First-principles data

hybrid DFT (HSE06) gives CaGaSiN in #129 a near-Fermi-level density of states (DOS, window half-width ≈ 0.2 eV) of 0.071 states/eV per atom.

HSE06+D3(BJ) predicts that LiSe3S5 in #1 has an average volume per atom of 20.9 Å3/atom.

WC gives Sn4CO in #10 an average volume per atom of 19.6 Å3/atom.

DFT (r2SCAN) predicts that V6WO12 in R-3 (on the lattice of In6WO12) has a frequency of the lowest Γ-point optical mode (negative values denote imaginary frequencies) of -128.8 1/cm.

r2SCAN+D3(BJ) gives HfSnSe4 in #12 an average volume per atom of 25.8 Å3/atom.

DFT (PBEsol) gives CaLu2SbN in #123 a (ρλ)_ab of 11.46 10⁻¹⁶ Ω m², a (ρλ)_c of 9.319 10⁻¹⁶ Ω m², an isotropic Poisson ratio (VRH) of 0.266, a speed of sound (longitudinal, polycrystalline) of 4.115 km s⁻¹, a S-wave velocity of the polycrystalline material of 2.322 km s⁻¹ and a Debye temperature Θ_D from the average sound velocity of 281.9 K.

r2SCAN+rVV10 predicts that layered LCO has a computed min. direct gap of 1.959 eV.

DFT (r2SCAN) gives CuAg in #227 (lattice parameters set to PdAg values) a ρ(300 K) of 8.0 micro-ohm cm.

revTPSS predicts that LiNaAl2S4 in I-4 has an average volume per atom of 21.5 Å3/atom.

hybrid DFT (HSE06) predicts that CsRbSn2F6 in Pm (on the lattice of CsRbGe2F6) has a frequency of the lowest Γ-point optical mode (negative values denote imaginary frequencies) of 34.06 1/cm.

DFT-LDA predicts that ZrTa3Si2Ge2Te4 in #42 has a computed energy band gap of 0.00 eV.

DFT (r2SCAN) gives HfTiCu in P4/mmm a Drude plasma energy ħω_p averaged over directions of 3.069 eV, an intraband plasma frequency ω_p (E ∥ ab) of 3.352 eV, a c-axis Drude plasma frequency of 2.404 eV, a directionally averaged resistivity–mean free path product of 19.05 10⁻¹⁶ Ω m², a (ρλ)_ab of 15.67 10⁻¹⁶ Ω m² and a (ρλ)_c of 33.53 10⁻¹⁶ Ω m².